Calculated properties

## Mo (110), bare, reaction RuCpEt(CO)2 → Ru(C5H5)Et(CO)* + CO* (RuCpEt(CO)2 = dicarbonyl(cyclopentadienyl)(ethyl)ruthenium), 10 Pa gas pressure, 1.12 nm² cell
transition-state theory on optB88-vdW//r²SCAN+rVV10 results
remark: r2SCAN+rVV10 missed its lab check on sticking probabilities
log10 of the net turnover frequency in s⁻¹ at 150 °C, neglecting competing reactions: 4.0
log10 of the net turnover frequency in s⁻¹ at 250 °C, neglecting competing reactions: 3.5
log10 of the net turnover frequency in s⁻¹ at 350 °C, neglecting competing reactions: 3.1
log10 of the net turnover frequency in s⁻¹ at 450 °C, neglecting competing reactions: 2.7

## reaction Al(CH3CH(CH2)CH3)2(Cp)* → Al(CH3CH(CH2)CH3)(Cp)* + CH3CH(CH2)CH3* on Al-terminated RuAl(100)
harmonic transition-state theory on rev-vdW-DF2 results
remark: this method missed its lab check on barriers
log10 k<sub>fwd</sub> (s⁻¹) at 200 °C: 5.0
log10 k<sub>fwd</sub> (s⁻¹) at 300 °C: 6.4
log10 k<sub>fwd</sub> (s⁻¹) at 400 °C: 7.3
log10 k<sub>b</sub> (s⁻¹ per site, unit coverages) at 300 °C: 5.4
log10 of the probability of reaction per surface impingement from the gas at 300 °C: 0.0

## α-Al<sub>2</sub>O<sub>3</sub>, O<sub>i</sub>-C<sub>Al</sub> complex, charge +2, spin 1/2, about C1 symmetry, nucleus: Al with 6 O at 1.85 to 1.99 Å, 1.86 Å from the atom with the most spin
HSE06 hybrid DFT results
remark: the isotropic part lacks core polarization
²⁷Al isotropic hyperfine coupling constant: -19.6 MHz
axial hyperfine coupling constant b of ²⁷Al with A∥ = a + 2b: 1.50 MHz

## Ta (space group Im-3m), in uniaxial strain normal to (110), lateral lattice held
r2SCAN meta-GGA results
remark: past the first instability in r2SCAN
minimum eigenvalue of the acoustic tensor at 9% tensile strain: 23.9 GPa
minimum eigenvalue of the acoustic tensor at 12% tensile strain: 6.4 GPa
minimum eigenvalue of the acoustic tensor at 18% tensile strain: 2.5 GPa
minimum eigenvalue of the acoustic tensor at 27% tensile strain: -1.5 GPa

## hexagonal 2H-WS<sub>2</sub> (P63/mmc) with S sites 2.08% occupied by As (7.7×10²⁰ dopants/cm³), neutral impurities arranged periodically in the bulk layered host, at the pure host's r2SCAN+rVV10 lattice constants
r²SCAN on r²SCAN+rVV10 geometries results
remark: not checked against measurements
spin–orbit coupling (SOC) contribution to the depth of E<sub>F</sub> below the valence band top for the pure host with rigid bands at the same hole density: -0.001 eV

## bare Ru(0001) versus amorphous Si<sub>3</sub>N<sub>4</sub> with surface densities of 4.3 nm⁻² NH<sub>2</sub> and 4.3 nm⁻² NH, initial uptake of tricarbonyl(2,3-dimethylbutadiene)ruthenium after the inhibitor 3-hexyne (100 Pa; a layer with a one-molecule gap in each cell wherever it stays), precursor pressure of 10 Pa
transition-state theory on optB88-vdW//r²SCAN+rVV10 (no better than guessing on published processes) results
remark: r2SCAN+rVV10 missed its lab check on sticking probabilities; first steps on ideal surfaces, not a film's selectivity; one patch of a glass that a learned potential made; the slab has a lower form; this approach missed its lab check on selectivity; uptake on Ru(0001) is rough
log10 uptake rate on Ru(0001) minus log10 uptake rate on Si<sub>3</sub>N<sub>4</sub> at 150 °C: -3.0
log10 uptake rate on Ru(0001) minus log10 uptake rate on Si<sub>3</sub>N<sub>4</sub> at 250 °C: -2.9
log10 uptake rate on Ru(0001) minus log10 uptake rate on Si<sub>3</sub>N<sub>4</sub> at 350 °C: -2.8

## amorphous Si<sub>3</sub>N<sub>4</sub> capped with amorphous Al<sub>2</sub>O<sub>3</sub>, O atom (bonded to 1 Si at 1.77 Å and 3 Al at 1.94 to 2.21 Å; 1.6 Å into the amorphous Al2O3 from the interface) in a stack
PBEsol ΔSCF on HSE06 geometries results
remark: atoms' shifts narrowly missed their lab check; one small model of the interface
core-level shift (CLS) of O 1s from its mean binding energy at interior sites of the amorphous Al<sub>2</sub>O<sub>3</sub>: 0.69 eV
initial-state O 1s CLS (vs. a-Al<sub>2</sub>O<sub>3</sub> interior average): 1.16 eV
electronic relaxation contribution to the O 1s BE shift from the average over interior oxygen atoms of the amorphous Al<sub>2</sub>O<sub>3</sub>: -0.47 eV

## surface-bound CH<sub>3</sub>CH(CH<sub>3</sub>)O on the mixed N/Ti-terminated (100) plane of TiN, slab cell with a surface area of 1.07 nm²
RPBE//rev-vdW-DF2 results
remark: not checked against measurements
average formation energy ΔE<sub>form</sub> per adsorbed species at 0.9 adsorbates/nm², with gaseous CH<sub>4</sub>, H<sub>2</sub>O and H<sub>2</sub> as references: 1.94 eV
average formation energy ΔE<sub>form</sub> per adsorbed species at 3.7 adsorbates/nm², with gaseous CH<sub>4</sub>, H<sub>2</sub>O and H<sub>2</sub> as references: 2.07 eV
average formation energy ΔE<sub>form</sub> per adsorbed species at 4.7 adsorbates/nm², with gaseous CH<sub>4</sub>, H<sub>2</sub>O and H<sub>2</sub> as references: 2.25 eV
average formation energy ΔE<sub>form</sub> per adsorbed species at 5.6 adsorbates/nm², with gaseous CH<sub>4</sub>, H<sub>2</sub>O and H<sub>2</sub> as references: 2.62 eV
average formation energy ΔE<sub>form</sub> per adsorbed species at 6.5 adsorbates/nm², with gaseous CH<sub>4</sub>, H<sub>2</sub>O and H<sub>2</sub> as references: 3.15 eV

## product complex for the gas-phase ligand-exchange reaction ZrCl<sub>4</sub> + Al(C<sub>2</sub>H<sub>5</sub>)<sub>3</sub> → Zr(C<sub>2</sub>H<sub>5</sub>)Cl<sub>3</sub> + Al(C<sub>2</sub>H<sub>5</sub>)<sub>2</sub>Cl, spin-zero state
PW6B95-D3(BJ)//ωB97X-D3(BJ) results
remark: not checked against measurements
ΔH_298 with respect to the isolated reactants: -93.2 kJ/mol

## orthorhombic Ru2 Si1 (space group Pnma), isolated [010] nanowire with a diameter of 0.45 nm, made, 5 atoms per unit cell, composition Ru<sub>3</sub>Si<sub>2</sub>, T = 300 K, transport along the wire axis
RPBE on rescaled r²SCAN geometries results
remark: not checked against measurements
ballistic-limit conductance (chemical potential shift Δμ = -0.2 eV): 1.29 G₀
ballistic-limit conductance (chemical potential shift Δμ = -0.1 eV): 1.59 G₀
ballistic-limit conductance (chemical potential shift Δμ = +0.1 eV): 2.31 G₀
ballistic-limit conductance (chemical potential shift Δμ = +0.2 eV): 2.67 G₀

## gas-phase reaction GaCl2(hmds) → GaCl2 + hmds, hmds: bis(trimethylsilyl)amido
PBE0-D3(BJ) results
Ga-N bond length to the leaving ligand in the reactant: 1.810 Å
sum of Wiberg-Mayer bond orders to the leaving ligand: 0.90
reciprocal of the compliance constant of the bond that breaks: 352 N/m
Q<sub>Bader</sub>(L), L = leaving ligand, reactant geometry: -0.48 e
electronic dissociation energy to frozen fragments: 388 kJ/mol

## zinc- and titanium-codoped wurtzite AlN, with 12.5% and 12.5% of cation sites occupied, respectively, unstressed single-domain crystal, disorder represented by a single Al<sub>36</sub>Zn<sub>6</sub>Ti<sub>6</sub>N<sub>48</sub> quasirandom cell
r²SCAN+rVV10 results
remark: not checked against measurements
stress-form piezoelectric constant (e33): 1.75 C/m²
stress-form piezoelectric constant (e31): -0.59 C/m²
stress-form piezoelectric constant (e15): -0.25 C/m²
clamped-film piezoelectric coefficient e<sub>31</sub>,f: -1.29 C/m²

## AlCl(a) → Al(a) + Cl(a) dissociation step on the Rh(111) facet
harmonic transition-state theory on r²SCAN+rVV10//rev-vdW-DF2 results
remark: the same calculation in rev-vdW-DF2 missed its lab check on barriers; the slab's lower magnetic state isn't used
log10 k<sub>fwd</sub> (s⁻¹) at 200 °C: 2.2
log10 k<sub>fwd</sub> (s⁻¹) at 300 °C: 3.9
log10 k<sub>fwd</sub> (s⁻¹) at 400 °C: 5.2
log10 k<sub>b</sub> (s⁻¹ per site, unit coverages) at 300 °C: 8.9
log10 of the probability of reaction per surface impingement from the gas at 300 °C: 0.0

## Cl at the asymmetric 31° grain boundary (-5 -3 4)/(-3 2 1) in θ-CuAl2, lowest arrangement found, 3.63 solute atoms per nm²
r2SCAN meta-GGA results
remark: not checked against measurements; the solute changed the boundary's structure
average segregation energy per solute atom relative to the most stable site in bulk CuAl<sub>2</sub> (negative if bound): -2.02 eV

## hexagonal N1 Ni3 (space group P6<sub>3</sub>22), r²SCAN geometry
r2SCAN meta-GGA results
ρ₀λ product along a (constant mean free path approximation): 19.9 ×10⁻¹⁶ Ω m²
ρ₀λ product along c (constant mean free path approximation): 9.57 ×10⁻¹⁶ Ω m²
ratio λ/⟨σ⟩ of mean free path to direction-averaged conductivity (constant λ): 14.6 ×10⁻¹⁶ Ω m²

## Si<sub>40</sub>C<sub>44</sub>H<sub>60</sub> model of a-SiC:H at 42 at% H, reaction Si-H + NH3 → Si-NH2 + H2 of one molecule with one Si-H bond, at one 1.5 Å bond picked for a low product, with the attacked Si bonded to 1 H and 3 C, and the leaving H to 1 Si, at the transition state
r²SCAN+rVV10 results
remark: the glass is a bond-switching model; other bonds change too
Bader charge on the attacked Si atom: 2.84 e
AIM charge on the departing hydrogen atom: -0.50 e
Bader charge of the molecule-derived N: -1.50 e
Bader charge of the transferred hydrogen: 0.35 e